Calculated properties

Compound & Case & Theory & Remark & Interatomic distance from O averaged over its first nearest neighbors (1NN) [angstrom] & Smallest first-neighbour distance around oxygen [angstrom] & Largest first-shell O–neighbor separation [angstrom] & Magnitude of the O off-centring from the lattice site [angstrom] & Average nearest-neighbor distance of the replaced atom in the undoped crystal [angstrom] \\
\hline
hexagonal AlN (P63mc) with O substituting for 6.25% of the N atoms (3.0×10²¹ cm⁻³) & periodic impurity array (q = 0), undoped r2SCAN latt. params., site sym. 3m & DFT (r2SCAN) & not checked against measurements & 1.935 & 1.901 & 1.947 & 0.10 & 1.891 \\